{"formula": "Cu2SnTeSe2", "sg": "#36", "xc": "r2SCAN+rVV10", "magnetic moment [μ_B/atom]": 0.00}
{"formula": "Co3O2(BO3) ludwigite", "xc": "r2SCANh", "ΔHf [eV per atom]": -1.77}
{"formula": "Hg2ZnSe3", "sg": "#9", "xc": "Boltzmann equation in r2SCAN", "coherence fraction κC/(κP + κC) at room temperature from r2SCAN BTE calculations [%]": 22.31, "mean fractional phonon linewidth at room temperature from r²SCAN Boltzmann transport calculations [%]": 7.08}
{"formula": "Bi6IrO12", "sg": "#148", "xc": "r2SCAN", "modulus of rigidity (G) [GPa]": 26, "elastic modulus (E) [GPa]": 71}
{"formula": "iron(II) oxide", "sg": "#15", "xc": "HSE06, on the structure from r2SCAN+U, of the electrons alone, at long wavelengths", "n (HSE06)": 2.213, "birefringence Δn calculated with HSE06": 0.060, "measured": "FeO (wüstite, Fm-3m): refractive index = 2.32 (at 589 nm)"}
{"formula": "Ca2InTaO6", "sg": "P21/c", "case": "(010) surface", "xc": "r2SCAN", "surface energy σ [J m-2]": 1.41}
{"formula": "ilmenite silver antimonate", "xc": "HSE06 with spin-orbit coupling, on the junction's k-mesh", "calculated band gap of the junction material with spin-orbit coupling [eV]": 1.79}
{"formula": "C40 NbSi2", "sg": "P6222", "xc": "r2SCAN", "r2SCAN resistivity of a square wire of width 8 nm at room temperature [uOhm cm]": 33.4}
{"formula": "Ti2Sn3O10", "sg": "Cmm2", "xc": "HSE06", "calculated smallest direct band-gap energy Eg,dir [eV]": 3.59, "calculated band gap including spin-orbit coupling [eV]": 3.60}
{"formula": "Li7TaO6", "sg": "R3", "case": "gap: HSE06, wavelength: 589, thickness: 500", "xc": "r2SCAN with independent particles and HSE06's gap, where absorption reaches 1 per μm", "remark": "by direct transitions alone, 0.23 eV above the indirect gap", "absorption onset (α = 1 μm⁻¹) [eV]": 6.42}
{"formula": "YBiO4", "sg": "#13", "xc": "r2SCANh", "ΔHf [eV per atom]": -2.19}
{"formula": "tin monophosphide", "sg": "#107", "xc": "r2SCAN+rVV10", "mass per unit volume [g/cm3]": 5.63, "signed distance to the hull of all other phases (positive above) [meV/atom]": 16, "cohesive energy [eV per atom]": 3.55, "D(EF) [per eV per atom]": 0.24, "measured": "density = 5.68 g/cm³ (GeP type, tetragonal, high-pressure phase quenched to ambient, powder X-ray diffraction)"}